Computed values

compound  case  theory  remark  FS segregation energy with the solute staying at the site exposed by cleavage, substitutional site in bulk Mo as zero (negative = bound) [eV]
Y at the Σ11 (332)[1-10] STGB in bcc Mo  0.93 nm² per solute atom  r²SCAN  not checked against measurements  -2.59